Relaxed structures from a DFT study of an O vacancy near the interface of orthorhombic HfO2(100) on amorphous SiO2

They can include metastable forms and reference structures, such as a clean host or a free molecule. Learned potentials proposed many of the starting structures, and made any amorphous part.

A periodic cell (Hf50O173Si37, charge +1, net moment 1 μB), relaxed in r2SCAN:
260
Lattice="11.2608 0 0 0.0512 11.2991 0 0 0 25.829" pbc="T T T"
O 6.665 1.063 0.142
O 9.621 7.973 0.052
O 11.166 10.202 0.081
O 9.241 1.853 0.244
O 2.834 6.008 0.186
O 4.913 7.611 0.238
O 0.312 6.754 0.34
O 7.219 8.815 0.288
O 4.832 4.121 0.421
O 2.462 10.928 0.454
Hf 9.045 4.093 0.933
Hf 1.056 4.94 0.946
Hf 2.394 1.845 0.955
Hf 3.553 9.294 1.129
Hf 11.241 8.556 1.232
Hf 6.796 10.674 1.249
Hf 4.6 5.847 1.302
Hf 10.402 0.606 1.441
Hf 5.863 2.773 1.353
Hf 8.181 7.368 1.438
O 4.21 1.583 1.789
O 10.839 3.658 1.825
O 8.742 10.688 1.757
O 6.534 6.17 1.888
O 1.849 8.413 1.914
O 7.659 3.308 2.404
O 2.002 3.401 2.422
O 5.314 10.044 2.4
O 0.943 1.086 2.461
O 8.85 5.572 2.582
O 9.879 7.89 2.592
O 6.459 1.004 2.722
O 3.216 5.565 2.69
O 4.148 7.875 2.674
O 10.982 10.189 2.698
O 5.282 3.977 3.038
O 0.711 6.096 2.956
O 7.473 8.614 3.022
O 9.753 1.611 3.117
O 3.02 10.654 3.058
Hf 4.594 0.508 3.613
Hf 0.256 2.834 3.607
Hf 7.022 5.088 3.647
Hf 2.41 7.291 3.63
Hf 9.232 9.654 3.732
Hf 7.908 1.804 4.015
Hf 3.413 4.054 4.029
Hf 10.259 6.268 4.027
Hf 5.629 8.55 3.98
Hf 1.256 10.834 3.99
O 3.468 1.955 4.459
O 10.288 4.206 4.518
O 5.795 6.487 4.496
O 1.237 8.739 4.52
O 8.056 11.051 4.535
O 0.497 1.287 5.027
O 5.042 10.312 5.027
O 7.263 3.551 5.053
O 2.728 5.805 5.138
O 9.523 8.076 5.077
O 1.659 3.538 5.217
O 8.426 5.803 5.214
O 6.137 1.293 5.303
O 3.919 8.047 5.268
O 10.668 10.337 5.273
O 4.644 4.245 5.732
O 0.155 6.503 5.747
O 6.912 8.784 5.711
O 2.441 11.039 5.74
O 9.111 2.012 5.767
Hf 2.289 1.794 6.273
Hf 9.066 4.068 6.285
Hf 4.554 6.322 6.282
Hf 0.069 8.6 6.273
Hf 6.823 10.855 6.276
Hf 10.319 0.631 6.61
Hf 8.093 7.399 6.599
Hf 3.634 9.64 6.618
Hf 5.833 2.867 6.653
Hf 1.354 5.114 6.659
O 6.398 6.207 7.122
O 4.111 1.723 7.176
O 10.892 3.949 7.166
O 1.903 8.516 7.154
O 8.64 10.774 7.169
O 0.83 1.135 7.603
O 5.396 10.199 7.65
O 7.61 3.427 7.708
O 3.145 5.64 7.705
O 9.87 7.933 7.666
O 8.757 5.666 7.838
O 10.996 10.177 7.835
O 6.502 1.155 7.938
O 1.985 3.379 7.912
O 4.263 7.944 7.87
O 9.737 1.735 8.429
O 5.242 3.944 8.425
O 0.767 6.232 8.371
O 7.514 8.517 8.358
O 3.064 10.77 8.385
Hf 4.726 0.637 8.934
Hf 0.182 2.885 8.931
Hf 6.932 5.2 8.896
Hf 2.489 7.412 8.882
Hf 9.192 9.709 8.881
Hf 10.174 6.416 9.194
Hf 1.216 10.796 9.152
Hf 7.904 1.917 9.32
Hf 3.411 4.056 9.317
Hf 5.697 8.662 9.284
O 5.68 6.567 9.692
O 1.218 8.746 9.698
O 10.275 4.338 9.821
O 3.508 1.972 9.93
O 8.179 11.2 9.905
O 0.607 1.235 10.121
O 5.136 10.417 10.235
O 2.725 5.837 10.271
O 9.576 8.167 10.278
O 7.277 3.699 10.39
O 8.39 5.968 10.405
O 10.664 10.366 10.393
O 3.877 8.164 10.542
O 6.136 1.452 10.577
O 1.588 3.561 10.594
O 4.622 4.297 11.048
O 11.259 6.57 11.044
O 6.99 8.896 10.988
O 9.126 2.191 11.146
O 2.273 10.857 11.107
Hf 4.481 6.386 11.441
Hf 2.181 1.612 11.454
Hf 9.021 4.258 11.474
Hf 0.131 8.668 11.489
Hf 6.766 10.92 11.595
Hf 10.024 0.442 11.725
Hf 1.253 5.301 11.86
Hf 8.285 7.543 11.872
Hf 5.893 3.034 12.046
O 6.407 6.368 12.157
Hf 3.375 9.495 12.206
O 1.828 8.263 12.345
O 10.822 4.021 12.528
O 8.479 11.03 12.545
O 0.349 1.525 12.656
O 3.558 1.135 12.841
O 3.023 5.866 12.838
O 8.786 5.783 12.99
O 9.97 8.161 13.02
O 10.996 10.328 13.014
O 5.19 10.361 12.98
O 6.151 1.27 13.098
O 7.469 3.766 13.146
O 1.923 3.411 13.202
O 4.645 7.733 13.181
Si 0.331 2.934 13.421
Si 4.819 0.516 13.645
O 4.606 3.518 13.591
Si 6.117 7.202 13.581
O 7.328 8.245 13.581
O 0.817 5.954 13.784
Si 7.804 5.08 14.099
O 2.788 9.994 14.086
Si 10.401 9.303 14.155
Si 3.196 3.665 14.303
Si 2.294 6.259 14.322
O 6.497 5.958 14.606
O 11.097 2.75 14.907
O 0.428 9.012 15.104
O 2.912 4.999 15.168
O 2.576 7.584 15.2
Si 2.046 9.13 15.209
O 9.178 9.607 15.185
O 4.716 0.629 15.284
O 2.817 2.427 15.315
O 8.671 4.784 15.429
Si 8.147 8.554 15.939
Si 4.037 1.812 16.129
O 0.927 0.606 16.172
Si 11.19 1.882 16.257
O 9.164 7.273 16.265
O 4.941 3.082 16.486
O 9.662 1.469 16.617
Si 9.246 5.708 16.645
O 2.421 9.872 16.686
O 10.694 5.114 17.091
O 7.412 2.903 17.178
O 7.511 9.204 17.339
Si 1.979 11.29 17.276
O 0.592 2.805 17.395
O 3.354 1.129 17.581
Si 5.973 3.393 17.691
Si 8.672 2.078 17.76
O 8.437 5.45 18.003
Si 10.94 3.907 18.156
O 5.957 4.921 18.208
O 7.97 0.909 18.616
O 9.6 3.096 18.621
O 1.354 0.155 18.749
O 5.38 2.381 18.824
Si 6.963 8.87 18.833
Si 7.195 5.72 18.953
O 7.146 7.303 19.13
Si 4.015 1.658 19.225
O 5.379 9.043 19.228
O 0.492 4.327 19.447
O 10.132 11.228 19.593
O 1.243 6.843 19.689
O 0.557 9.319 19.845
O 7.821 9.846 19.823
Si 8.542 11.293 19.839
Si 0.396 10.902 19.908
O 4.345 0.298 19.974
O 3.142 2.586 20.214
O 7.396 5.076 20.408
Si 1.128 5.407 20.418
Si 1.476 8.202 20.527
O 3.026 8.661 20.451
Si 4.631 8.706 20.64
O 2.632 5.026 20.839
O 5.07 4.097 21.081
O 8.191 0.757 21.225
O 0.771 0.296 21.279
Si 3.52 3.79 21.323
O 5.166 7.355 21.354
Si 4.577 0.108 21.6
Si 6.531 4.497 21.639
O 0.201 5.511 21.733
O 4.992 9.858 21.73
O 0.898 8.008 22.032
O 7.298 3.166 22.115
O 5.752 1.051 22.163
O 3.199 0.476 22.301
Si 7.287 1.567 22.277
Si 1.624 0.604 22.603
O 6.354 5.593 22.819
Si 0.388 6.681 22.84
O 3.312 3.57 22.916
Si 5.423 6.922 22.905
O 1.312 2.087 23.163
O 7.961 1.312 23.729
O 4.036 6.658 23.663
O 10.287 6.79 23.685
O 1.295 10.807 23.727
O 1.571 6.317 23.85
O 6.182 8.098 23.752
Si 2.466 2.814 24.095
Si 2.794 6.976 24.688
O 3.289 1.723 24.933
Si 7.859 1.884 25.218
O 2.646 8.502 25.185
Si 5.856 8.627 25.236
Si 10.107 6.433 25.272
Si 1.163 11.034 25.301
O 1.851 3.579 25.442
O 10.606 4.779 25.493
O 7.396 3.394 25.577
O 5.189 10.063 25.595
O 0.585 1.212 25.771
O 8.563 5.879 25.813

A periodic cell (Hf50O173Si37, charge +2), relaxed in r2SCAN:
260
Lattice="11.2608 0 0 0.0512 11.2991 0 0 0 25.829" pbc="T T T"
O 9.617 7.966 0.047
O 6.665 1.055 0.115
O 11.159 10.197 0.081
O 9.236 1.836 0.209
O 2.829 5.996 0.162
O 4.908 7.603 0.225
O 0.305 6.744 0.331
O 7.213 8.802 0.272
O 4.831 4.109 0.407
O 2.461 10.917 0.439
Hf 2.397 1.835 0.932
Hf 9.042 4.082 0.912
Hf 1.053 4.929 0.915
Hf 3.554 9.282 1.103
Hf 11.238 8.548 1.222
Hf 6.795 10.665 1.222
Hf 5.871 2.763 1.332
Hf 4.597 5.836 1.275
Hf 10.399 0.6 1.423
Hf 8.177 7.364 1.43
O 8.739 10.678 1.749
O 4.213 1.578 1.772
O 10.836 3.656 1.811
O 6.525 6.169 1.881
O 1.85 8.408 1.901
O 0.941 1.085 2.447
O 7.66 3.306 2.387
O 2.005 3.4 2.41
O 5.318 10.043 2.382
O 8.846 5.571 2.583
O 9.878 7.888 2.586
O 6.465 1.002 2.707
O 3.223 5.567 2.676
O 4.147 7.884 2.679
O 10.985 10.186 2.693
O 5.285 3.969 3.028
O 0.714 6.101 2.955
O 7.473 8.607 3.023
O 3.022 10.659 3.05
O 9.754 1.611 3.102
Hf 4.596 0.506 3.591
Hf 0.258 2.834 3.586
Hf 7.019 5.087 3.631
Hf 2.403 7.288 3.61
Hf 9.231 9.655 3.717
Hf 7.911 1.804 3.997
Hf 3.419 4.053 4.007
Hf 10.26 6.269 4.017
Hf 5.631 8.552 3.972
Hf 1.26 10.838 3.974
O 3.479 1.957 4.452
O 10.293 4.209 4.511
O 5.804 6.489 4.501
O 1.255 8.744 4.521
O 8.065 11.056 4.532
O 0.507 1.29 5.013
O 7.272 3.554 5.039
O 5.051 10.316 5.016
O 2.741 5.809 5.128
O 9.532 8.077 5.071
O 1.668 3.543 5.212
O 8.427 5.809 5.225
O 6.144 1.3 5.298
O 3.94 8.051 5.298
O 10.673 10.339 5.264
O 4.653 4.253 5.726
O 0.167 6.507 5.747
O 6.925 8.792 5.719
O 2.451 11.044 5.741
O 9.122 2.02 5.755
Hf 2.304 1.798 6.256
Hf 9.075 4.069 6.269
Hf 4.562 6.319 6.269
Hf 0.081 8.604 6.256
Hf 6.827 10.86 6.264
Hf 10.331 0.639 6.585
Hf 5.84 2.872 6.635
Hf 1.374 5.12 6.642
Hf 8.101 7.406 6.592
Hf 3.643 9.651 6.619
O 4.121 1.736 7.181
O 10.905 3.974 7.161
O 6.387 6.247 7.151
O 1.912 8.529 7.168
O 8.642 10.794 7.176
O 0.836 1.151 7.582
O 5.399 10.215 7.64
O 7.607 3.44 7.69
O 3.155 5.664 7.712
O 9.873 7.941 7.654
O 8.748 5.674 7.848
O 11.007 10.183 7.82
O 6.514 1.163 7.938
O 2.013 3.397 7.917
O 4.271 7.973 7.939
O 9.753 1.752 8.412
O 5.241 3.972 8.424
O 0.787 6.24 8.378
O 7.519 8.544 8.401
O 3.077 10.796 8.402
Hf 4.737 0.657 8.924
Hf 0.202 2.896 8.906
Hf 6.913 5.211 8.888
Hf 2.493 7.422 8.891
Hf 9.207 9.731 8.863
Hf 1.221 10.801 9.134
Hf 10.193 6.408 9.159
Hf 7.923 1.933 9.291
Hf 3.42 4.1 9.336
Hf 5.706 8.675 9.307
O 1.225 8.746 9.717
O 10.285 4.345 9.807
O 5.743 6.607 9.795
O 3.562 2.014 9.989
O 8.237 11.225 9.954
O 0.644 1.25 10.088
O 9.581 8.158 10.242
O 5.21 10.443 10.217
O 2.758 5.883 10.301
O 7.295 3.706 10.358
O 8.397 5.969 10.409
O 10.673 10.363 10.379
O 6.163 1.472 10.561
O 1.602 3.587 10.584
O 3.929 8.215 10.664
O 9.138 2.203 11.123
O 4.692 4.391 11.062
O 11.228 6.574 11.059
O 7.055 8.94 11.131
O 2.237 10.852 11.098
Hf 2.173 1.615 11.449
Hf 9.036 4.242 11.453
Hf 4.503 6.452 11.535
Hf 0.12 8.668 11.476
Hf 6.77 10.962 11.612
Hf 9.979 0.436 11.696
Hf 8.315 7.501 11.774
Hf 1.246 5.306 11.856
Hf 5.875 3.016 11.996
O 6.463 6.688 12.32
Hf 3.3 9.559 12.27
O 1.796 8.269 12.367
O 10.811 4.02 12.513
O 0.316 1.513 12.614
O 8.466 11.082 12.609
O 2.994 5.865 12.843
O 3.493 0.986 12.852
O 8.736 5.783 12.993
O 9.836 8.201 13.015
O 5.197 10.306 13
O 10.982 10.312 12.989
O 6.095 1.25 13.078
O 7.459 3.726 13.082
O 1.901 3.379 13.173
Si 0.305 2.913 13.393
O 4.568 7.649 13.416
O 4.55 3.442 13.529
Si 4.795 0.465 13.656
O 0.793 5.924 13.785
Si 6.029 7.174 13.851
Si 7.789 4.999 14.076
Si 10.356 9.327 14.136
O 2.734 9.957 14.161
Si 3.166 3.62 14.285
Si 2.264 6.232 14.341
O 7.033 8.274 14.496
O 6.443 5.776 14.624
O 11.06 2.728 14.87
O 0.348 8.995 15.107
O 2.903 4.957 15.151
O 9.117 9.633 15.159
O 4.694 0.592 15.29
O 2.769 2.372 15.277
O 2.474 7.539 15.268
Si 1.969 9.091 15.268
O 8.689 4.689 15.376
Si 8.062 8.548 15.757
Si 3.982 1.772 16.115
O 8.95 7.218 16.081
O 0.866 0.607 16.188
Si 11.144 1.895 16.242
O 4.872 3.062 16.437
O 9.612 1.495 16.593
Si 9.176 5.688 16.57
O 2.314 9.845 16.739
O 7.348 2.933 17.118
O 10.646 5.196 17.058
O 7.191 9.023 17.054
O 0.543 2.861 17.344
Si 1.906 11.287 17.301
O 3.296 1.109 17.568
Si 5.902 3.394 17.637
Si 8.62 2.135 17.716
O 8.349 5.461 17.913
Si 10.899 3.968 18.109
O 5.87 4.925 18.145
O 7.916 0.984 18.585
O 9.548 3.166 18.558
Si 6.822 8.832 18.65
O 1.287 0.189 18.77
O 5.322 2.386 18.776
Si 7.116 5.713 18.881
O 7.062 7.298 19.032
O 5.275 9.019 19.145
Si 3.971 1.656 19.206
O 0.448 4.369 19.405
O 7.761 9.84 19.51
O 10.054 11.223 19.561
O 1.22 6.866 19.677
Si 8.456 11.281 19.746
O 0.507 9.332 19.836
O 4.332 0.302 19.946
Si 0.317 10.912 19.91
O 3.092 2.575 20.194
O 7.341 5.075 20.332
Si 1.098 5.425 20.395
Si 1.434 8.223 20.522
O 2.982 8.688 20.46
Si 4.592 8.703 20.603
O 2.597 5.021 20.808
O 5.029 4.085 21.038
O 8.039 0.626 21.177
O 0.659 0.3 21.293
Si 3.48 3.784 21.295
O 5.137 7.356 21.318
Si 4.535 0.1 21.575
Si 6.5 4.476 21.574
O 0.176 5.52 21.713
O 5.006 9.859 21.67
O 7.275 3.129 22
O 0.856 8.02 22.025
O 3.13 0.421 22.24
O 5.668 1.069 22.184
Si 7.223 1.536 22.231
Si 1.568 0.586 22.585
O 6.336 5.573 22.757
Si 0.365 6.683 22.826
O 3.283 3.562 22.889
Si 5.41 6.907 22.865
O 1.289 2.071 23.152
O 4.028 6.643 23.637
O 7.932 1.324 23.677
O 10.267 6.785 23.677
O 6.173 8.073 23.728
O 1.266 10.79 23.719
O 1.555 6.319 23.829
Si 2.45 2.799 24.07
Si 2.787 6.965 24.662
O 3.279 1.71 24.907
Si 7.854 1.876 25.178
O 2.645 8.491 25.17
Si 5.854 8.611 25.21
Si 10.098 6.426 25.262
Si 1.157 11.023 25.29
O 1.844 3.566 25.423
O 10.6 4.77 25.474
O 7.395 3.385 25.556
O 5.188 10.049 25.571
O 0.584 1.204 25.762
O 8.558 5.872 25.812

A periodic cell (Hf50O173Si37), relaxed in r2SCAN:
260
Lattice="11.2608 0 0 0.0512 11.2991 0 0 0 25.829" pbc="T T T"
O 9.633 7.972 0.012
O 11.153 10.23 0.036
O 6.7 1.076 0.108
O 2.856 6.01 0.169
O 4.92 7.642 0.226
O 9.258 1.883 0.258
O 0.322 6.753 0.335
O 7.226 8.827 0.278
O 4.851 4.131 0.422
O 2.447 10.912 0.369
Hf 2.412 1.838 0.926
Hf 9.069 4.096 0.939
Hf 1.079 4.944 0.937
Hf 3.54 9.282 1.064
Hf 11.249 8.576 1.177
Hf 6.805 10.691 1.223
Hf 5.885 2.779 1.337
Hf 4.613 5.867 1.274
Hf 10.422 0.61 1.421
Hf 8.197 7.373 1.411
O 8.753 10.685 1.741
O 4.231 1.58 1.771
O 10.862 3.666 1.835
O 6.548 6.174 1.874
O 1.849 8.412 1.891
O 0.953 1.084 2.446
O 7.678 3.31 2.407
O 2.026 3.391 2.431
O 5.337 10.043 2.386
O 8.863 5.578 2.58
O 9.905 7.892 2.555
O 6.478 1.007 2.703
O 3.243 5.563 2.672
O 4.152 7.886 2.657
O 11.002 10.186 2.67
O 5.304 3.961 3.041
O 0.735 6.091 2.957
O 7.494 8.594 3.021
O 3.028 10.665 3.018
O 9.769 1.608 3.109
Hf 4.608 0.5 3.583
Hf 0.277 2.831 3.597
Hf 7.035 5.087 3.634
Hf 2.419 7.288 3.605
Hf 9.247 9.65 3.704
Hf 7.926 1.8 4.001
Hf 3.433 4.046 4.007
Hf 10.276 6.27 4.01
Hf 5.641 8.549 3.958
Hf 1.272 10.832 3.964
O 3.493 1.946 4.453
O 10.306 4.208 4.512
O 5.806 6.483 4.486
O 1.263 8.739 4.506
O 8.07 11.043 4.52
O 0.52 1.277 5.01
O 7.282 3.548 5.042
O 9.542 8.067 5.048
O 5.056 10.308 5.008
O 2.749 5.8 5.121
O 1.682 3.53 5.214
O 8.438 5.801 5.21
O 10.682 10.329 5.245
O 6.156 1.289 5.294
O 3.942 8.044 5.271
O 4.659 4.24 5.728
O 0.181 6.496 5.738
O 6.925 8.778 5.705
O 2.463 11.029 5.725
O 9.135 2.008 5.75
Hf 2.312 1.785 6.259
Hf 9.084 4.06 6.27
Hf 4.563 6.315 6.268
Hf 0.09 8.593 6.251
Hf 6.83 10.847 6.261
Hf 10.341 0.622 6.585
Hf 5.845 2.856 6.638
Hf 1.384 5.106 6.646
Hf 8.1 7.391 6.584
Hf 3.65 9.636 6.612
O 6.395 6.21 7.13
O 1.926 8.508 7.149
O 4.124 1.713 7.182
O 10.917 3.953 7.156
O 8.649 10.773 7.157
O 0.847 1.128 7.573
O 9.879 7.914 7.621
O 5.404 10.197 7.634
O 7.615 3.412 7.68
O 3.166 5.644 7.704
O 8.752 5.648 7.822
O 11.012 10.163 7.799
O 6.514 1.139 7.932
O 2.023 3.372 7.916
O 4.287 7.944 7.898
O 9.762 1.72 8.403
O 5.241 3.931 8.421
O 0.798 6.216 8.364
O 7.516 8.518 8.374
O 3.081 10.77 8.393
Hf 4.74 0.639 8.935
Hf 0.217 2.86 8.914
Hf 6.914 5.176 8.883
Hf 2.516 7.404 8.894
Hf 9.208 9.704 8.851
Hf 10.203 6.365 9.138
Hf 1.228 10.76 9.142
Hf 7.929 1.897 9.297
Hf 5.7 8.658 9.304
Hf 3.424 4.054 9.359
O 1.194 8.703 9.668
O 10.283 4.302 9.786
O 5.754 6.583 9.772
O 8.237 11.191 9.938
O 3.57 1.971 10.03
O 0.66 1.213 10.077
O 9.572 8.107 10.183
O 5.196 10.424 10.214
O 7.297 3.668 10.34
O 2.75 5.843 10.278
O 10.664 10.322 10.348
O 8.395 5.912 10.366
O 6.168 1.439 10.562
O 1.614 3.539 10.585
O 3.916 8.183 10.59
O 4.707 4.376 11.047
O 11.207 6.513 11.039
O 9.131 2.165 11.109
O 7.031 8.924 11.089
O 2.21 10.787 11.103
Hf 9.032 4.2 11.449
Hf 2.163 1.534 11.5
Hf 4.467 6.437 11.512
Hf 0.113 8.611 11.451
Hf 6.719 10.937 11.642
Hf 9.954 0.381 11.68
Hf 8.265 7.451 11.705
Hf 1.234 5.248 11.847
Hf 5.851 2.977 12.014
O 6.425 6.691 12.295
O 1.81 8.167 12.26
Hf 3.28 9.515 12.369
O 10.817 3.951 12.466
O 0.281 1.45 12.586
O 8.43 11.067 12.593
O 3.003 5.777 12.827
O 3.441 0.823 12.912
O 9.734 8.175 12.892
O 10.948 10.239 12.93
O 8.692 5.743 12.955
O 6.045 1.21 13.074
O 7.433 3.693 13.078
O 5.207 10.266 13.065
O 1.891 3.235 13.204
O 4.529 7.659 13.344
Si 0.271 2.841 13.398
O 4.488 3.318 13.487
Si 4.78 0.426 13.756
O 0.793 5.787 13.763
Si 5.983 7.176 13.831
Si 7.744 4.985 14.065
Si 10.281 9.247 14.055
O 2.636 9.791 14.183
Si 3.148 3.448 14.345
Si 2.264 6.086 14.332
O 6.949 8.258 14.53
O 6.368 5.748 14.561
O 10.965 2.7 14.839
O 0.267 8.62 14.821
O 9.049 9.616 15.042
O 2.899 4.825 15.142
O 2.483 7.385 15.228
Si 1.826 8.891 15.268
O 4.731 0.597 15.372
O 2.807 2.26 15.388
O 8.626 4.717 15.374
Si 8.04 8.554 15.752
O 0.472 0.363 15.97
O 8.936 7.22 16.006
Si 11.057 1.775 16.193
Si 4.023 1.745 16.319
O 4.961 3.087 16.436
Si 9.2 5.708 16.544
O 9.485 1.609 16.588
O 1.823 9.562 16.714
O 10.676 5.163 16.931
O 7.189 9.04 17.051
O 0.532 2.779 17.24
O 7.4 3.109 17.204
Si 0.392 10.399 17.202
Si 5.928 3.561 17.645
O 3.614 1.34 17.83
Si 8.632 2.255 17.784
Si 10.991 3.952 18.002
O 5.932 5.146 18.021
O 8.461 5.591 17.952
O 0.933 0.087 18.51
O 9.64 3.245 18.594
O 7.94 1.115 18.673
Si 6.83 8.912 18.659
Si 7.171 5.823 18.857
O 5.459 2.757 18.962
O 7.112 7.397 19.093
O 0.608 4.49 19.218
O 5.282 9.099 19.159
Si 4.17 1.838 19.288
O 7.74 9.941 19.498
O 1.254 7.005 19.709
Si 8.345 0.078 19.83
Si 0.281 11.027 19.898
O 9.919 0.028 19.966
O 4.673 0.565 20.121
O 0.455 9.457 20.189
O 3.203 2.66 20.323
O 7.357 5.113 20.289
Si 1.126 5.515 20.315
O 3.007 8.824 20.526
Si 1.471 8.326 20.624
Si 4.616 8.832 20.628
O 2.586 5.116 20.86
O 0.849 0.572 21.137
O 5.02 4.328 21.132
O 7.788 0.669 21.224
O 5.141 7.459 21.327
Si 3.501 3.903 21.355
Si 6.533 4.593 21.572
O 0.155 5.541 21.622
Si 4.634 0.217 21.705
O 5.076 9.956 21.715
O 7.234 3.222 22.051
O 1.023 7.958 22.148
O 3.184 0.446 22.316
Si 7.177 1.636 22.329
Si 1.614 0.696 22.519
O 5.648 1.153 22.554
O 6.453 5.718 22.749
Si 0.421 6.609 22.813
Si 5.439 6.984 22.847
O 3.331 3.681 22.966
O 1.349 2.156 23.175
O 4.066 6.662 23.636
O 1.198 10.894 23.638
O 8.051 1.443 23.696
O 10.319 6.734 23.669
O 6.176 8.153 23.731
O 1.579 6.176 23.85
Si 2.507 2.858 24.093
Si 2.794 6.931 24.631
O 3.324 1.755 24.934
O 2.627 8.46 25.143
Si 7.892 1.922 25.202
Si 5.864 8.654 25.214
Si 1.138 11.068 25.219
Si 10.128 6.419 25.253
O 1.88 3.578 25.475
O 10.626 4.766 25.501
O 7.408 3.419 25.598
O 5.194 10.086 25.587
O 0.588 1.236 25.761
O 8.587 5.875 25.812
